Simulation summary

| Compound | Symmetry | Case | Theory | Remark | Substitution energy E_sub [eV] |
|---|---|---|---|---|---|
| 4Hb-tantalum(IV) selenide | P6₃/mmc | tellurium at the selenium position (site 1 of 2), 1 in 24 | PET-OMAD-S (machine-learned potential) | doubtful: it includes the strain energy of another functional's geometry | 0.74 |
| Si₄C₃Ge | Pmm2 | nitrogen at the carbon position (site 2 of 2), 1 in 12 | DFT (PBEsol) | - | -1.47 |
| PtTe | R3̄m | germanium at the tellurium position, 1 in 14 | rVV10 | doubtful | 0.32 |
| akimotoite (magnesium metasilicate) | - | antimony at the silicon position, 1 in 8 | rVV10 | doubtful: it includes the strain energy of another functional's geometry | 6.20 |